Computed values

| compound | symmetry | case | method | result |
|---|---|---|---|---|
| Y3In3TiS8 | R-3m | electrons | HSE06 + spin-orbit coupling | largest ratio of power factor to scattering time at room temperature with a thermopower of at least 100 μV/K in magnitude 3.3 ×10¹⁰ W/(m K² s); largest ratio of power factor to scattering time at 600 K with a thermopower of at least 100 μV/K in magnitude 11 ×10¹⁰ W/(m K² s) |
| CrF2 | P21/c | - | r2SCAN+U and HSE06 | static relative permittivity 5.3 |